Simulation summary

## amorphous SiO2 with 4.1 OH per nm², reaction O-[C4H12NSi]* + Mo(NtBu)2(NMe2)2 → O-Mo(NtBu)2(NMe2)* + [C4H12NSi]NMe2 (Mo(NtBu)2(NMe2)2 = bis(tert-butylimido)bis(dimethylamido)molybdenum) at a full inhibitor layer of bis(dimethylamino)dimethylsilane (bound by SiMe2(NMe2)2 + H* → SiC4H12N* + C2H7N; 2.1 per nm²), 1.45 nm² cell, gas at 10 Pa
transition-state theory on optB88-vdW//r2SCAN+rVV10 results
remark: not checked against measurements; from a constrained structure, not a true saddle; one patch of a glass that a learned potential made; the slab has a lower form; with estimated vibrations
log10 of the net turnover frequency in s⁻¹ at 150 °C, neglecting competing reactions: -20.9
log10 of the net turnover frequency in s⁻¹ at 250 °C, neglecting competing reactions: -18.4
log10 of the net turnover frequency in s⁻¹ at 350 °C, neglecting competing reactions: -16.7